Simulation summary

compound & case & theory & result \\
\hline
4-atom In cluster on Si(100)-(2×1):H with one H on each dimer atom & lowest heaped or upright form & r2SCAN+rVV10 & r_min(In-In) within the cluster 2.93 Å; shortest distance to a surface H atom 2.15 Å; Bader charge transfer from the cluster to the support (positive when the cluster loses electrons) 0.50 e; cluster net spin magnetic moment from Hirshfeld analysis 0.0 Bohr magnetons; adhesion energy relative to the free cluster frozen in its supported geometry (positive = bound) 1.19 eV \\
α-Al₂O₃(0001)-supported In_6 cluster (bare support) & lowest heaped or upright form & r2SCAN+rVV10 & r_min(In-In) within the cluster 2.81 Å; shortest distance to a surface O atom 2.23 Å; Bader charge transfer from the cluster to the support (positive when the cluster loses electrons) 0.60 e; cluster net spin magnetic moment from Hirshfeld analysis 0.0 Bohr magnetons; adhesion energy relative to the free cluster frozen in its supported geometry (positive = bound) 5.20 eV \\
Co(0001)-supported In2 cluster & lowest flat-lying form & RPBE & r_min(In-In) within the cluster 3.25 Å; shortest distance to a surface Co atom 2.75 Å; Bader charge transfer from the cluster to the support (positive when the cluster loses electrons) 0.58 e; cluster net spin magnetic moment from Hirshfeld analysis 0.2 Bohr magnetons; adhesion energy relative to the free cluster frozen in its supported geometry (positive = bound) 3.66 eV \\